| Crystal | Case | Method | Remark | Result |
|---|---|---|---|---|
| amorphous Si3N4 network | one Kr atom, at one cell's bottleneck, in a ring of 5 Si and 5 N atoms, centred 1.04 Å from the nearest atom of the undisturbed glass, closest contact Kr to Si 2.20 Å | PBE0-D3(BJ) on r²SCAN+rVV10 geometries | not checked against measurements; a learned potential made the glass; bonds of the glass change | activation energy of permeability (peak of the lowest-barrier path across the glass, gas-phase reference) 8.39 eV; diffusion activation energy ED (maximum along the most favourable pathway through the glass, measured from the most stable site) 6.50 eV |
| low-k organosilicate glass (SiCOH) with a 1:1 CH3:Si ratio (Si22C22O33H66 supercell) | one CH4 molecule, at one cell's bottleneck, centred 2.01 Å from the nearest atom of the undisturbed glass, closest contact H to H 2.11 Å | r²SCAN+rVV10 | not checked against measurements; the glass is a bond-switching model; what the saddle joins is unconfirmed; a lower path may be missing; the top is approximate, as no saddle converged | activation energy of permeability (peak of the lowest-barrier path across the glass, gas-phase reference) 0.06 eV; diffusion activation energy ED (maximum along the most favourable pathway through the glass, measured from the most stable site) 0.30 eV; ZPE-corrected minus uncorrected permeation barrier 0.06 eV |
| amorphous hydrogenated silicon carbonitride (a-SiCN:H) containing 21 at.% hydrogen (Si46N32C26H28 model) | one H2 molecule | PBE0-D3(BJ) on r²SCAN+rVV10 geometries | not checked against measurements; the glass is a bond-switching model; for the intact gas, which may also react with the glass | overall permeation barrier along the optimal minimum-energy path (MEP) through the glass, referenced to the isolated gas species (5-cell median) 0.71 eV; median percolation barrier for diffusion through 5 glass cells, each measured from its deepest site 0.88 eV |
| amorphous ZrO2 | one He atom, at one cell's bottleneck, in a ring of 4 Zr and 4 O atoms, centred 1.62 Å from the nearest atom of the undisturbed glass, closest contact He to O 1.90 Å | r²SCAN on r²SCAN+rVV10 geometries | not checked against measurements; a learned potential made the glass | activation energy of permeability (peak of the lowest-barrier path across the glass, gas-phase reference) 1.62 eV; diffusion activation energy ED (maximum along the most favourable pathway through the glass, measured from the most stable site) 1.39 eV |
| amorphous silicon oxycarbide with 9% C and no H (modelled as Si42C10O64) | one Ar atom, at one cell's bottleneck, in a ring of 10 Si, 1 C and 9 O atoms, centred 2.33 Å from the nearest atom of the undisturbed glass, closest contact Ar to O 2.57 Å | PBE0-D3(BJ) on r²SCAN+rVV10 geometries | not checked against measurements; the glass is a bond-switching model | activation energy of permeability (peak of the lowest-barrier path across the glass, gas-phase reference) 0.90 eV; diffusion activation energy ED (maximum along the most favourable pathway through the glass, measured from the most stable site) 1.16 eV |
| amorphous SiBCN network in which 8% of the atoms are hydrogen (simulation cell Si28B24N54C8H10) | one Kr atom | rev-vdW-DF2 on r²SCAN+rVV10 geometries | not checked against measurements; the glass is a bond-switching model | overall permeation barrier along the optimal minimum-energy path (MEP) through the glass, referenced to the isolated gas species (5-cell median) 2.29 eV |
| low-k organosilicate glass (SiCOH) with a 1:3 CH3:Si ratio (Si30C10O55H30 supercell) | one He atom, at one cell's bottleneck, in a ring of 13 Si and 13 O atoms, centred 1.6 Å from the nearest atom of the undisturbed glass, closest contact He to H 2.15 Å | rev-vdW-DF2 on r²SCAN+rVV10 geometries | not checked against measurements; the glass is a bond-switching model | activation energy of permeability (peak of the lowest-barrier path across the glass, gas-phase reference) 0.19 eV; diffusion activation energy ED (maximum along the most favourable pathway through the glass, measured from the most stable site) 0.24 eV |
| amorphous SiO2 | one NO molecule, at one cell's bottleneck, in a ring of 9 Si and 9 O atoms, centred 2.25 Å from the nearest atom of the undisturbed glass, closest contact O to O 2.51 Å | r²SCAN+rVV10 | not checked against measurements; a learned potential made the glass; the search can miss sites where the gas takes an electron or reacts | activation energy of permeability (peak of the lowest-barrier path across the glass, gas-phase reference) 0.64 eV; diffusion activation energy ED (maximum along the most favourable pathway through the glass, measured from the most stable site) 0.98 eV; ZPE-corrected minus uncorrected permeation barrier 0.05 eV |
| amorphous Al2O3 network | one Ne atom, at one cell's bottleneck, in a ring of 5 Al and 5 O atoms, centred 1.82 Å from the nearest atom of the undisturbed glass, closest contact Ne to Al 2.01 Å | r²SCAN+rVV10 | not checked against measurements; a learned potential made the glass | activation energy of permeability (peak of the lowest-barrier path across the glass, gas-phase reference) 2.57 eV; diffusion activation energy ED (maximum along the most favourable pathway through the glass, measured from the most stable site) 2.50 eV; ZPE-corrected minus uncorrected permeation barrier 0.05 eV |
| organosilicate glass (SiCOH) with 25% of the bridging O atoms replaced by CH2 (Si32C16O48H32 supercell) | one Cl2 molecule, at one cell's bottleneck, in a ring of 8 Si, 1 C and 7 O atoms, centred 1.9 Å from the nearest atom of the undisturbed glass, closest contact Cl to H 2.37 Å | rev-vdW-DF2 on r²SCAN+rVV10 geometries | not checked against measurements; the glass is a bond-switching model; for the intact gas, which may also react with the glass; one of the path's saddles is unconfirmed, so the barrier may be too low | activation energy of permeability (peak of the lowest-barrier path across the glass, gas-phase reference) 3.72 eV; diffusion activation energy ED (maximum along the most favourable pathway through the glass, measured from the most stable site) 4.18 eV |
| non-crystalline sp² BN | one N2 molecule | PBE0-D3(BJ) on r²SCAN+rVV10 geometries | not checked against measurements; the glass is a bond-switching model; for the intact gas, which may also react with the glass; may be too low, as a cell with no path isn't counted | overall permeation barrier along the optimal minimum-energy path (MEP) through the glass, referenced to the isolated gas species (3-cell median) 1.67 eV; median percolation barrier for diffusion through 3 glass cells, each measured from its deepest site 1.56 eV |
| OSG network (SiCOH) of composition Si27C18O45H54 with 1.5 silicon atoms per CH3 group | one HF molecule, at one cell's bottleneck, centred 1.94 Å from the nearest atom of the undisturbed glass, closest contact H to O 2.08 Å | PBE0-D3(BJ) on r²SCAN+rVV10 geometries | not checked against measurements; the glass is a bond-switching model; one of the path's saddles is unconfirmed, so the barrier may be too low; a lower path may be missing | activation energy of permeability (peak of the lowest-barrier path across the glass, gas-phase reference) -0.08 eV; diffusion activation energy ED (maximum along the most favourable pathway through the glass, measured from the most stable site) 0.43 eV |